DFT results

Within r2SCAN, LaAuSn (F-43m, No. 216) is found to have a mean Bader charge (La) of 1.59 e, a mean Bader charge (Au) of -1.29 e and a mean Bader charge (Sn) of -0.31 e.